| Crystal | Space group | Theory | Result |
|---|---|---|---|
| SrIn2F8 | C2/m | DFT (r2SCAN) | average net Bader charge per Sr atom 1.76 e; average net Bader charge per In atom 2.23 e; average net Bader charge per F atom -0.78 e |
| MnCu$_6$La$_4$S$_{10}$ | P$\bar{1}$ | DFT (r2SCAN) | average net Bader charge per La atom 1.89 e; average net Bader charge per Cu atom 0.46 e; average net Bader charge per Mn atom 1.26 e; average net Bader charge per S atom -1.16 e |
| C$_{10}$H$_{10}$S$_8$ | P$\bar{1}$ | r2SCAN+rVV10 | average net Bader charge per C atom -0.22 e; average net Bader charge per H atom 0.07 e; average net Bader charge per S atom 0.19 e |
| stannic sulfite | P2$_1$/c | DFT (r2SCAN) | average net Bader charge per Sn atom 2.70 e; average net Bader charge per S atom 2.66 e; average net Bader charge per O atom -1.34 e |
| NbTaCAs | P$\bar{3}$m1 | DFT (r2SCAN) | average net Bader charge per Ta atom 1.61 e; average net Bader charge per Nb atom 1.49 e; average net Bader charge per C atom -1.94 e; average net Bader charge per As atom -1.17 e |
| CuNbZr$_2$ | P4/mmm | DFT (r2SCAN) | average net Bader charge per Zr atom 0.93 e; average net Bader charge per Nb atom -0.67 e; average net Bader charge per Cu atom -1.19 e |
| GaFe$_6$Ge | P4/mmm | DFT (r2SCAN) | average net Bader charge per Fe atom 0.09 e; average net Bader charge per Ga atom -0.11 e; average net Bader charge per Ge atom -0.44 e |
| RhLaSi$_2$ | Pnma | DFT (r2SCAN) | average net Bader charge per La atom 1.49 e; average net Bader charge per Rh atom -1.03 e; average net Bader charge per Si atom -0.23 e |